## HfSe₂ (#14)
r2SCAN results
cell volume per atom: 23.3 Å3/atom

## NaTiNBr (#160)
AM05 results
cell volume per atom: 16.0 Å3/atom